monoclinic ZrO2 (P21/c), Si on Zr's site next to Ti on Zr's site; PBE0 (remark: some electrons of Si_Zr–Ti_Zr(-2) may be the host's own); binding energy (positive if they attract) (Si_Zr(-1) + Ti_Zr(-1) → Si_Zr–Ti_Zr(-2)) 0.17 eV
4H-SiC, arsenic-phosphorus pair (As(Si)–P(Si)); r2SCAN meta-GGA; binding energy (positive if they attract) (As_Si(+1) + P_Si(+1) → As_Si–P_Si(+2)) -0.45 eV
wurtzite ZnO (P63mc), In on Zn's site next to Sn on Zn's site; HSE06 hybrid DFT; binding energy (positive if they attract) (In_Zn(+1) + Sn_Zn(+2) → In_Zn–Sn_Zn(+3)) -0.87 eV; binding energy (positive if they attract) (In_Zn(+1) + Sn_Zn(+1) → In_Zn–Sn_Zn(+2)) -0.50 eV; binding energy (positive if they attract) (In_Zn(+1) + Sn_Zn(+1) + e⁻ → In_Zn–Sn_Zn(+1)) 0.07 eV
monoclinic Ga₂O₃, carbon-indium pair (C(O)–In(Ga)); PBE0 (remark: the host may rearrange around C_O–In_Ga(+2); the host may rearrange around C_O(+2)); binding energy (positive if they attract) (C_O(+2) + In_Ga(0) → C_O–In_Ga(+2)) -0.09 eV
monoclinic HfO2 (P21/c), Lu on Hf's site next to Sr on Hf's site; PBE0 (remark: the host may rearrange around Lu_Hf–Sr_Hf(-1); the host may rearrange around Sr_Hf(0)); binding energy (positive if they attract) (Lu_Hf(-1) + Sr_Hf(0) → Lu_Hf–Sr_Hf(-1)) 0.57 eV
rhombohedral LaAlO3 (R-3c), Hf on Al's site next to a vacancy of La; HSE06 hybrid DFT (remark: the host may rearrange around Hf_Al–v_La(+2); a lower state of Hf_Al–v_La(+2) may be missing); binding energy (positive if they attract) (Hf_Al(+1) + v_La(+1) → Hf_Al–v_La(+2)) 0.72 eV
α-quartz SiO2 (P3221), Mg on Si's site next to interstitial Cu; HSE06 hybrid DFT (remark: Mg_Si–Cu_i can rearrange into a lower defect); binding energy (positive if they attract) (Mg_Si(-2) + Cu_i(+1) → Mg_Si–Cu_i(-1)) 2.97 eV
α-Al2O3 (R-3c), Ca on Al's site next to Mg on Al's site; HSE06 hybrid DFT; binding energy (positive if they attract) (Fermi level at mid-gap) -0.48 eV; binding energy (positive if they attract) (Fermi level at the conduction band's bottom) -0.48 eV; binding energy (positive if they attract) (between neutral defects) 0.91 eV
CaF2 (Fm-3m), O on F's site next to a vacancy of Ca; HSE06 hybrid DFT (remark: O_F–v_Ca can rearrange into a lower defect); binding energy (positive if they attract) (O_F(0) + v_Ca(-2) → O_F–v_Ca(-2)) 0.25 eV
sinoite (Si₂N₂O), vacancy-hydrogen pair (V(Si)–Hᵢ); HSE06 hybrid DFT (remark: the host may rearrange around v_Si(-2); v_Si can rearrange into a lower defect); binding energy (positive if they attract) (Fermi level at mid-gap) 3.74 eV
HfSiO₄ (No. 141), fluorine-vacancy pair (F(O)–V(O)); r2SCAN meta-GGA; binding energy (positive if they attract) (F_O(+1) + v_O(+2) → F_O–v_O(+3)) 0.24 eV; binding energy (positive if they attract) (F_O(+1) + v_O(0) → F_O–v_O(+1)) 0.47 eV
diamond cubic Si (Fd-3m), Zn on Si's site next to interstitial Cr; r2SCAN meta-GGA; binding energy (positive if they attract) (Zn_Si(0) + Cr_i(+1) → Zn_Si–Cr_i(+1)) 1.59 eV; binding energy (positive if they attract) (Zn_Si(-1) + Cr_i(+1) → Zn_Si–Cr_i(0)) 1.47 eV; binding energy (positive if they attract) (Zn_Si(-2) + Cr_i(+1) → Zn_Si–Cr_i(-1)) 1.27 eV
wurtzite GaN (P63mc), Mn on Ga's site next to P on N's site; HSE06 hybrid DFT; binding energy (positive if they attract) (Fermi level at the valence band's top) 0.73 eV; binding energy (positive if they attract) (Fermi level at mid-gap) 0.69 eV; binding energy (positive if they attract) (Fermi level at the conduction band's bottom) -0.03 eV; binding energy (positive if they attract) (between neutral defects) 0.69 eV
HfZrO4 (Pc), Sc on Hf's site next to Y on Hf's site, an ordered alloy; PBE0 (remark: the host may rearrange around Sc_Hf–Y_Hf(+2); the host may rearrange around Sc_Hf(+1); the host may rearrange around Y_Hf(+1)); binding energy (positive if they attract) (Sc_Hf(+1) + Y_Hf(+1) → Sc_Hf–Y_Hf(+2)) 0.63 eV
wurtzite AlN, carbon-zirconium pair (C(N)–Zr(Al)); HSE06 hybrid DFT (remark: C_N–Zr_Al(+4) may not be converged; C_N(+5) may not be converged); binding energy (positive if they attract) (Fermi level at the valence band's top) -1.12 eV
rutile SnO₂ (No. 136), nitrogen-nitrogen pair (N(O)–N(O)); HSE06 hybrid DFT; binding energy (positive if they attract) (N_O(0) + N_O(+3) → N_O–N_O(+3)) 3.44 eV; binding energy (positive if they attract) (N_O(0) + N_O(+2) → N_O–N_O(+2)) 2.57 eV; binding energy (positive if they attract) (N_O(0) + N_O(0) → N_O–N_O(0)) -0.01 eV; binding energy (positive if they attract) (N_O(-1) + N_O(0) → N_O–N_O(-1)) 0.07 eV; binding energy (positive if they attract) (N_O(-1) + N_O(-1) → N_O–N_O(-2)) -0.25 eV
zinc-blende SiGe, antimony-tin pair (Sb(Si)–Sn(Ge)), an ordered alloy; HSE06 hybrid DFT (remark: Sn_Ge(0) can rearrange into a lower defect); binding energy (positive if they attract) (Sb_Si(+1) + Sn_Ge(0) → Sb_Si–Sn_Ge(+1)) 0.01 eV
rutile (TiO₂), magnesium-hydrogen pair (Mg(Ti)–Hᵢ); HSE06 hybrid DFT (remark: sensitive to the host's soft mode; the host may rearrange around Mg_Ti–H_i(+2)); binding energy (positive if they attract) (Fermi level at the host's own trapped hole's level) 0.41 eV
c-BN, magnesium-vacancy pair (Mg(B)–V(B)); PBE0 (remark: Mg_B–v_B(0) can rearrange into a lower defect; Mg_B–v_B can rearrange into a lower defect); binding energy (positive if they attract) (Mg_B(0) + v_B(0) → Mg_B–v_B(0)) 1.31 eV
C-type Y₂O₃, hafnium-hafnium pair (Hf(Y)–Hf(Y)); PBE0; binding energy (positive if they attract) (Hf_Y(+1) + Hf_Y(+1) → Hf_Y–Hf_Y(+2)) -0.31 eV; binding energy (positive if they attract) (Hf_Y(0) + Hf_Y(+1) → Hf_Y–Hf_Y(+1)) -0.03 eV; binding energy (positive if they attract) (Hf_Y(0) + Hf_Y(0) → Hf_Y–Hf_Y(0)) 0.13 eV; binding energy (positive if they attract) (Hf_Y(-1) + Hf_Y(0) → Hf_Y–Hf_Y(-1)) 0.26 eV
bixbyite In₂O₃ (No. 206), silicon-zinc pair (Si(In)–Zn(In)); HSE06 hybrid DFT (remark: the host may rearrange around Si_In–Zn_In(+2); the host may rearrange around Zn_In(+1)); binding energy (positive if they attract) (Si_In(+1) + Zn_In(+1) → Si_In–Zn_In(+2)) 0.50 eV
periclase (MgO), aluminum-sodium pair (Al(Mg)–Na(Mg)); PBE0; binding energy (positive if they attract) (Al_Mg(+1) + Na_Mg(-1) → Al_Mg–Na_Mg(0)) 0.41 eV